Simulation summary

Formula	Space group	Functional	ħω_p [eV]	RMS Fermi velocity [×10⁵ m/s]	Product of resistivity and mean free path [×10⁻¹⁶ Ω m²]	ωp,min [eV]	Largest intraband plasma frequency [eV]	ρλ product along the best axis [×10⁻¹⁶ Ω m²]
CaAuIn4	Cmcm	r²SCAN	4.52	8.50	22.3	4.18	5.08	18.8
Sc2ZnB2	Cmmm	r²SCAN	4.89	5.11	11.1	4.28	5.87	8.04